Calculated properties

At the r2SCAN on a learned potential's geometries level, an additional He atom in a-Ta2N (mean over cells) (remark: one hop may have a higher saddle; a learned potential made the glass) shows a mean hop length along the easiest endless path of 2.4 Å.